- hydroxylated α-cristobalite SiO2(101) (single silanols, 4.9 OH/nm²), gain peak (mostly the O-H stretch of hydrogen-bonded OH bonded to Hf) in the infrared difference spectrum (after less before, reacting groups only, field normal to the surface, 20 cm-1 line width) of the step O-Hf(C5H5)2Cl* + H2O → O-Hf(C5H5)2(OH)* + HCl (earlier: HfCp2Cl2 binds at O-H and loses Cl as HCl), 1.6 nm² cell: r2SCAN+rVV10 (remark: not checked against measurements; the product may have lower forms) per-cell gain in infrared absorption intensity, given as that of one equally tall line 25 km/mol
- diamond-cubic germanium, Mg at a substitutional site (Mg_{Ge}), at the measured lattice, charge -1, spin 1/2, about Cs symmetry, nucleus: Ge with 4 Ge at 2.45 Å, 3.89 Å from the atom with the most spin: PBEsol on HSE06 geometries (remark: not fully relaxed; probably depends on the cell's size; sensitive to the k-mesh; the isotropic part lacks core polarization) ⁷³Ge Fermi contact hyperfine interaction -2.59 MHz, anisotropic ⁷³Ge hyperfine coupling constant b (A∥ = a + 2b) -1.35 MHz
- hexagonal lanthana, Hf–Y defect pair (Hf_{La}–Y_{La}), charge +1, on the O site with 4 La at 2.37 to 2.45 Å, atom: O with 1 Hf at 2.16 Å, 1 Y at 2.54 Å and 3 La at 2.62 to 3.00 Å, 2.2 Å from the defect: r2SCAN ΔSCF (remark: such values missed their lab check) O 1s XPS chemical shift vs. the equivalent site in the defect-free crystal 0.54 eV, O 1s core-level shift with respect to the site-averaged pristine bulk value 0.27 eV, initial-state contribution to the O 1s core-level shift relative to the same site in the perfect crystal 0.35 eV, final-state term of the O 1s CLS (referenced to the equivalent site in the defect-free bulk) 0.19 eV
- Co on B's site in free-standing monolayer h-BN: HSE06 most stable charge state for EF at midgap 0.00 e, highest accessible stable charge state q 0.00 e, lowest stable charge state -1 e
- HfZrO4 in Pc, Ti on Hf's site next to interstitial H, polar orthorhombic phase, Hf and Zr in alternate (001) planes, charge +1: r2SCAN (remark: such values missed their lab check, which had only other elements) initial-state ΔBE(Zr 3d) vs. defect-free crystal (single atom at r = 3.1 Å from defect center) 0.18 eV
- In-Ga-Zn oxide (amorphous, 3:2:1 metal atomic ratio), O atom (neighbours Ga at 1.88 Å (which has 4 O), Ga at 1.95 Å (3 O), Zn at 2.01 Å (5 O), In at 2.32 Å (5 O); 2.52 Å from the defect) at an O vacancy (charge 0; the missing O was bonded to 2 In, 1 Ga and 1 Zn; nearest metals Zn at 1.5 Å, Ga at 1.7 Å, In at 2.2 Å, In at 2.7 Å and In at 3.2 Å): r2SCAN (remark: not checked against measurements; a learned potential made the glass; with the core hole its sign may differ) initial-state contribution to the O 1s binding energy shift from the average over O atoms in the defect-free film 0.31 eV, O 1s binding energy shift in the initial-state approximation, relative to the same atom without the defect 0.22 eV
- ordered Mg0.125Zn0.875Se in F-43m, #216, Pt substitutional on Zn (Pt_{Zn}), an ordered alloy, on the 4b site with 4 Se neighbours at a mean 2.47 Å: HSE06 emission bandwidth at 300 K for hole capture by a center of charge -1 0.26 eV
- added Rh atom in borophosphosilicate glass, 3 B + 2 P per 14 Si, mean over cells' lowest sites: PBEsol on r2SCAN geometries (remark: not checked against measurements; the glass is a bond-switching model; inside a band) transition level ε(3+/2+) measured from the VBM -0.33 eV
- In-Ga-Zn oxide (amorphous, 2:1:3 metal atomic ratio), In atom (bonded to 5 O at 2.06 to 2.28 Å), defect-free, quenched sample 5: r2SCAN (remark: such values missed their lab check, which had only other elements; a learned potential made the glass) ¹¹⁵In NMR quadrupolar coupling parameter C_Q -191 MHz, electric field gradient asymmetry parameter 0.72
- reaction Ir(C2H4)2(acac)* → Ir(C2H4)(acac)* + C2H4* on Ir(111) precovered with 5.0 C2H5 per nm², 1.61 nm² cell, acac: acetylacetonate: RPBE//rev-vdW-DF2 (remark: any barrier to entering the layer is left out; DFT didn't follow the whole path) ETS − E(gas-phase reactant) 4.29 eV
- NbI5 adsorbed on Si-terminated NbSi2(10-12) precovered with 9.8 H per nm², 1.53 nm² cell: optB88-vdW//rev-vdW-DF2 (remark: the same calculation in rev-vdW-DF2 missed its lab check on clean surfaces; the surface itself rearranges; the layer rearranges into a higher form than its reference, and a lower one may exist) E_ads (negative if bound) -2.31 eV
- amorphous InGaZnO4 of low density (4.75 g/cm³), In atom (neighbours O at 2.09, 2.19, 2.21, 2.32, 2.34 and 2.37 Å; nearest metal Ga at 3.02 Å; 4.75 Å from the defect) at an O vacancy holding one H (charge 0; as H on metal; the missing O was bonded to 2 In, 1 Ga and 1 Zn; nearest metals In at 1.9 Å, In at 2.5 Å, Zn at 2.6 Å, Ga at 2.9 Å and Zn at 3.4 Å): HSE06 on r2SCAN geometries (remark: a learned potential made the glass; it may ionize in a larger cell; this form is never the stable one in HSE06) atomic s spin population ρs in the PAW sphere 0.008 electrons, np↑ − np↓ within the atomic PAW sphere 0.001 electrons, d-projected spin population within the atomic PAW sphere 0.000 electrons
- bare, unpassivated (001) surface of the C54 polymorph of TiSi2, N atom (bonded to 2 C and Hf, and to Ti of the surface; one of 2 alike) of intact adsorbed Hf(NEtMe)4, coverage 0.64 per nm²: PBEsol ΔSCF on r2SCAN+rVV10 geometries (remark: its lab check passed, but had no case like this; the thin slab distorts; the surface is metastable, as it has a lower form) binding energy of the N 1s photoemission line (zero at the Fermi level, calibrated using one measured line) 398.45 eV
- pristine Ru(0001), band of the scissor of NH2 bonded to two Ru (one mode per cell) at the reacting site before the step NH2* → NH* + H* (earlier: NH2 is adsorbed alone), 1.0 nm² cell: PBEsol (remark: not checked against measurements) IR intensity per cell with the field normal to the surface 33 km/mol
- amorphous phase of SrTiO3, reaction Ti-O + NH3 → Ti-NH2 + H-O of one molecule with one Ti-O bond, at one 1.77 Å bond picked for a low transition state, with the attacked Ti bonded to 5 O, and the leaving O to 1 Ti and 3 Sr at angles of 91°, 100° and 147° to the bond: PBE0-D3(BJ) on r2SCAN+rVV10 geometries (remark: barely checked against measurements; a learned potential made the glass; other bonds change too; probably about 0.2 eV too low, to judge by coupled cluster on molecules; the search is unsure in glasses with a metal; includes the molecule's move from another atom, where it may react more easily; the attacked bond doesn't fully break) activation energy relative to the molecule's lowest-energy state next to the bond 0.35 eV
- a Si dangling bond (backed by two N and one O) near the interface of Si4O5N2 on Si(001), 1.9 Å into the amorphous Si4O5N2 from interface 1, total charge 0, reaction: Si-Cl + H2O → Si-OH + HCl: r2SCAN (remark: one path at one site in one model; not checked against measurements) reactant-state energy measured from the neutral passivated site and a gas-phase H2O molecule at infinite separation -0.34 eV, final-state energy relative to the isolated neutral passivated site and gas-phase H2O -0.73 eV